Simulation summary

compound, symmetry, functional, remark, total energy with respect to the NaCl-type structure [meV/atom]
MgO (magnesium oxide), F4̄3m, PBE, doubtful: it includes the strain energy of another functional's geometry, 103.0